Computed values

| Crystal | Symmetry | Case | Method | Remark | Result | measured |
|---|---|---|---|---|---|---|
| In2GaP2As | I-4m2, tetragonal | - | HSE06 | - | length of lattice vector a 4.109 Å; cell length c 17.55 Å; density 4.889 g/cm³; mean nearest-neighbor separation 2.494 Å; shortest interatomic distance 2.422 Å | - |
| MoCrC | P3m1, trigonal | - | PBEsol | - | length of lattice vector a 2.925 Å; cell length c 4.423 Å; density 8.105 g/cm³; mean nearest-neighbor separation 1.999 Å; shortest interatomic distance 1.950 Å | - |
| In2Ga2SnO8 | P-1, triclinic | Al substitutional on In, 1 in 4 | r2SCAN | - | length of lattice vector a 3.178 Å; length of lattice vector b 6.290 Å; cell length c 8.376 Å; average distance from the dopant site to its 4 nearest neighbors 1.783 Å; per-atom volume change ΔV/V0 0.837 % | - |
| AuAg2 | I41/amd, tetragonal | - | r2SCAN | - | length of lattice vector a 4.125 Å; cell length c 24.47 Å | - |
| Ca4BiTe2Br | I4/mmm, tetragonal | - | r2SCAN | - | length of lattice vector a 6.340 Å; cell length c 12.86 Å | - |
| ZrS3 | P21/m, monoclinic | Ga substitutional on Zr, 1 in 8 | r2SCAN+rVV10 | - | length of lattice vector a 5.144 Å; length of lattice vector b 3.653 Å; cell length c 9.106 Å; average distance from the dopant site to its 8 nearest neighbors 2.754 Å; per-atom volume change ΔV/V0 1.602 % | - |
| Sr4Zn2AlSi5 | P-6m2 | - | r2SCAN | - | length of lattice vector a 4.218 Å; cell length c 18.66 Å | - |
| Hf2Co5B4 | Fmmm, orthorhombic | Au substitutional on Co (site 1 of 3), 1 in 15 | r2SCAN | - | length of lattice vector a 4.913 Å; length of lattice vector b 8.803 Å; cell length c 10.75 Å; average distance from the dopant site to its 4 nearest neighbors 2.124 Å; per-atom volume change ΔV/V0 3.267 % | - |
| BaIn2O4 | I41/amd, tetragonal | N substitutional on O, 1 in 16 | r2SCAN | - | length of lattice vector a 6.847 Å; cell length c 9.686 Å; average distance from the dopant site to its 4 nearest neighbors 2.302 Å; per-atom volume change ΔV/V0 0.538 % | - |
| HfZrS3Te | P2/m | Sc substituting for Hf (4-fold site), 1 in 4 | r2SCAN+D3(BJ) | - | length of lattice vector a 6.445 Å; length of lattice vector b 3.698 Å; cell length c 12.64 Å; average distance from the dopant site to its 4 nearest neighbors 2.572 Å; per-atom volume change ΔV/V0 0.085 % | - |
| Zr5Ir3 | P63/mcm | Hf substituting for Zr (8-fold site), 1 in 20 | r2SCAN | - | length of lattice vector a 8.031 Å; cell length c 5.526 Å; average distance from the dopant site to its 8 nearest neighbors 2.797 Å; per-atom volume change ΔV/V0 -0.056 % | - |
| ZrMnRhGe | F-43m, cubic | - | HSE06 | - | length of lattice vector a 6.155 Å; density 9.162 g/cm³; mean nearest-neighbor separation 2.665 Å; average distance between Zr and its 8 nearest neighbours 2.665 Å | - |
| ordered PbS0.25Se0.75 | Cmmm, orthorhombic | - | r2SCAN | - | length of lattice vector a 8.666 Å; length of lattice vector b 12.26 Å; cell length c 4.333 Å | - |
| GaP | - | Ag substitutional on Ga, 1 in 27 | r2SCAN | - | length of lattice vector a 5.458 Å; average distance from the dopant site to its 4 nearest neighbors 2.435 Å; per-atom volume change ΔV/V0 0.329 % | - |
| RhPt2Zn | I4/mmm, tetragonal | - | r2SCAN | - | length of lattice vector a 3.879 Å; cell length c 7.702 Å | - |
| Ti2IrRhNi2Al2 | P-4m2, tetragonal | Nb substitutional on Ti, 1 in 8 | r2SCAN | - | length of lattice vector a 4.251 Å; cell length c 5.996 Å; average distance from the dopant site to its 8 nearest neighbors 2.628 Å; per-atom volume change ΔV/V0 0.807 % | - |
| Nb6O | C2/m, monoclinic | F substitutional on O, 1 in 4 | r2SCAN | - | length of lattice vector a 4.896 Å; length of lattice vector b 9.711 Å; cell length c 4.893 Å; average distance from the dopant site to its 6 nearest neighbors 2.265 Å; per-atom volume change ΔV/V0 0.543 % | - |
| In2Se | P63/mmc, hexagonal | - | r2SCAN | - | length of lattice vector a 4.145 Å; cell length c 11.29 Å; density 6.101 g/cm³; mean nearest-neighbor separation 2.976 Å; shortest interatomic distance 2.976 Å | In2Se (phase not stated): density 6.17 g/cm³ |
| Hg3Zn3S2Se4 | P3m1, trigonal | Ga substitutional on Zn (site 2 of 3), 1 in 12 | r2SCAN | - | length of lattice vector a 4.118 Å; cell length c 20.52 Å; average distance from the dopant site to its 4 nearest neighbors 2.497 Å; per-atom volume change ΔV/V0 0.887 % | - |
| ZrWGe | Pnma, orthorhombic | - | r2SCAN | - | length of lattice vector a 7.027 Å; length of lattice vector b 3.581 Å; cell length c 8.325 Å; density 11.02 g/cm³; mean nearest-neighbor separation 2.646 Å; shortest interatomic distance 2.591 Å | - |
| Ta3Nb4C2N5 | P3m1, trigonal | S substitutional on N (site 1 of 5), 20% S | r2SCAN | - | length of lattice vector a 3.016 Å; cell length c 20.67 Å; average distance from the dopant site to its 6 nearest neighbors 2.474 Å; per-atom volume change ΔV/V0 5.773 % | - |
| AuGa5Te8 | C2, monoclinic | - | r2SCAN | - | length of lattice vector a 8.557 Å; length of lattice vector b 11.95 Å; cell length c 8.554 Å | - |
| MgZr3C2 | P63/mmc, hexagonal | - | r2SCAN | - | length of lattice vector a 3.344 Å; cell length c 21.31 Å | - |
| Ba2AuSb | P4/mmm, tetragonal | - | PBEsol | - | length of lattice vector a 5.685 Å; cell length c 4.132 Å | - |
| Ti2Ru4PtAl3 | Cm, monoclinic | Zn substitutional on Al (next to 3 Al, 8 Ru and 3 Ti), 1 in 9 | r2SCAN | - | length of lattice vector a 7.425 Å; length of lattice vector b 4.287 Å; cell length c 9.050 Å; average distance from the dopant site to its 14 nearest neighbors 2.788 Å; per-atom volume change ΔV/V0 0.021 % | - |
| cubic Nb3Sn | - | Mo substitutional on Nb, 1 in 24 | r2SCAN | - | length of lattice vector a 5.294 Å; average distance from the dopant site to its 14 nearest neighbors 3.056 Å; per-atom volume change ΔV/V0 -0.569 % | - |
| PuGa6 | P4/nbm, tetragonal | - | PBEsol | not the ground state | length of lattice vector a 5.842 Å; cell length c 7.595 Å | a = 5.942, c = 7.617 Å (Ga6Pu type) |
| PdSnF6 | P-31c, trigonal | In substitutional on Pd, 1 in 6 | r2SCAN | - | length of lattice vector a 5.137 Å; cell length c 9.924 Å; average distance from the dopant site to its 6 nearest neighbors 2.094 Å; per-atom volume change ΔV/V0 1.950 % | - |
| PbO | P4/nmm, tetragonal | Re substitutional on Pb, 1 in 16 | rVV10 | - | length of lattice vector a 4.089 Å; cell length c 4.865 Å; average distance from the dopant site to its 4 nearest neighbors 1.982 Å; per-atom volume change ΔV/V0 -2.175 % | - |
| PdAl5 | I4/mcm, tetragonal | Ni substitutional on Pd, 1 in 8 | r2SCAN | - | length of lattice vector a 6.341 Å; cell length c 9.927 Å; average distance from the dopant site to its 10 nearest neighbors 2.549 Å; per-atom volume change ΔV/V0 -0.942 % | - |
| ScAg3Zn2 | P63/mmc | Hf substituting for Sc, 1 in 6 | r2SCAN | - | length of lattice vector a 4.501 Å; cell length c 11.74 Å; average distance from the dopant site to its 14 nearest neighbors 2.991 Å; per-atom volume change ΔV/V0 -0.146 % | - |
| rock-salt SnSe | Fm-3m, cubic | Co substitutional on Sn, 1 in 16 | r2SCAN | doubtful: the cells may differ in a second way, such as a distortion that only some of them made, so their differences needn't come from the stated change | length of lattice vector a 6.034 Å; average distance from the dopant site to its 6 nearest neighbors 3.017 Å; per-atom volume change ΔV/V0 0.398 % | - |